First-principles data

Formula  Space group  Case  Functional  Remark  Result
a-SiO$_2$ with a surface OH coverage of 4.1 per nm²  -  reaction [C4H12NSi]* + Ru(C6H6)(chd) → [C4H12NSi]Ru(C6H6)* + chd (Ru(C6H6)(chd) = (benzene)(1,3-cyclohexadiene)ruthenium) at a full inhibitor layer of bis(dimethylamino)dimethylsilane (bound by SiMe2(NMe2)2 + H* → SiC4H12N* + C2H7N; 2.1 per nm²), in-plane cell area 1.45 nm²  optB88-vdW//r2SCAN+rVV10  not checked against measurements; from a constrained structure, not a true saddle; one patch of a glass that a learned potential made; the slab has a lower form; the true top may be higher  E$_{TS}$ − E(separated reactants) 2.19 eV; activation energy E$_a$ referenced to the adsorbed state 3.22 eV
H/Si(110) (H-capped everywhere but the reacting site)  -  band of the bend of SiH bonded to three Si (6 modes per cell) at the reacting site before the step SiHCl3(g) → SiHCl2* + Cl* (at two bonded surface atoms (bare Si and bare Si)), 1.3 nm² per periodic cell  PBEsol  -  harmonic freq. (intensity-weighted avg.) 585 cm-1
wurtzite AlN with B on 4.17% of the cation sites  -  (0001) film at 0% biaxial strain, one quasi-random Al46B2N48 cell, uniform polarization reversal through the layered hexagonal structure  PBEsol  the same calculation in r2SCAN+rVV10 missed its lab check; real films switch at far lower fields  ideal coercive field from the steepest point of the switching energy profile, forward 34.9 MV/cm; intrinsic coercive field from max. dE/dP along the path, backward switching 34.9 MV/cm
InGaZnO$_4$ in the amorphous state  -  In atom (with a share of the trapped electrons; neighbours O at 2.17, 2.19, 2.26, 2.37 and 2.55 Å; nearest metal Ga at 2.79 Å; 3.07 Å from the defect) at interstitial H (charge -1; as a hydroxyl; nearest metals Ga at 2.6 Å, Zn at 2.6 Å, Zn at 2.8 Å, In at 2.9 Å and In at 3.1 Å)  LAK on r2SCAN geometries  such values missed their lab check, which had only other elements; a learned potential made the glass; metals trap two of the electrons, and in HSE06 such forms are almost never as stable as charge +1  quadrupole coupling constant C_Q of ¹¹⁵In -240 MHz; asymmetry parameter of the nuclear quadrupole interaction 0.81
Al-terminated Al$_3$Ti(110) with an adlayer of OH  -  slab cell with a surface area of 1.4 nm²  optB88-vdW//rev-vdW-DF2  not checked against measurements; the surface itself rearranges  average formation energy per adsorbate with respect to H$_2$O and H$_2$ gases, 10.7 adsorbates/nm² -1.55 eV; average formation energy per adsorbate with respect to H$_2$O and H$_2$ gases, 12.9 adsorbates/nm² -1.57 eV; average formation energy per adsorbate with respect to H$_2$O and H$_2$ gases, 15.0 adsorbates/nm² -1.50 eV
α-Si$_3$N$_4$  #159  Au$_\text{i}$ center  HSE06  a lower state may be missing; a charge may not be stable; a further charge may be stable; the carriers may be the host's own; this method missed its lab check  lowest value of q among the stable charge states -5 e
hydroxylated monoclinic HfO2(-111), with 2.3 terminal OH and 2.3 bridging OH per nm²  -  surface Hf atom (bonded to 6 O, and to N of the adsorbate; 1.8 Å below the adsorbate-free surface's top heavy atom) beside the adsorbed product of the step O-Hf(C5H5)(NMe2)2* + H2O → O-Hf(C5H5)(NMe2)(OH)* + HNMe2 (earlier: HfCp(NMe2)3 binds at O-H and loses NMe2 as HNMe2), coverage 0.76 per nm²  r2SCAN ΔSCF on r2SCAN+rVV10 geometries  its lab check passed, but had no case like this; its calibration, in a metal, may not carry over; the product may have lower forms; less sure for a transition metal in a compound  Hf 4f7/2 binding energy (referenced to the vacuum level of the adsorbate-free surface, calibrated to one measured line) 21.36 eV
a-Al$_2$O$_3$ with a surface OH coverage of 7.2 per nm²  -  reaction Mo(MeCp)(CO)2(NO) → Mo(MeCp)(CO)(NO)* + CO (Mo(MeCp)(CO)2(NO) = dicarbonyl(methylcyclopentadienyl)(nitrosyl)molybdenum) at a full inhibitor layer of acetylacetone (enol) (bound by Hacac + OH* → C5H7O2* + H2O; 3.6 per nm²), less one molecule per cell,, in-plane cell area 1.11 nm²  HSE06-D3(BJ)//r2SCAN+rVV10  not checked against measurements; one patch of a glass that a learned potential made; the slab has a lower form  E$_{TS}$ − E(separated reactants) 1.60 eV; activation energy E$_a$ referenced to the adsorbed state 2.27 eV; ΔE$_{TS}$ = E$_{TS}$(with inhibitor) − E$_{TS}$(without inhibitor), best site on each surface 1.47 eV; ΔE, separated reactants → adsorbed products 1.21 eV; overall reaction energy, separated reactants to separated products 1.35 eV